We ran CCSD(T) with measured sublimation enthalpies on the reaction W(CO)6(g) + 9/2 N2H4(g) → W(s) + 6 HCN(g) + 3/2 N2(g) + 6 H2O(g) and found that its reaction enthalpy ΔH at T = 298 K is -1.75 eV.